formula	space group	functional	arithmetic mean of the Voigt and Reuss shear moduli [GPa]	VRH Young's modulus [GPa]	C11 [GPa]	C12 [GPa]	C13 [GPa]	C33 [GPa]
Zn2PBr	I-42d, #122	AM05	17.81	47.34	57.93	38.93	38.50	69.74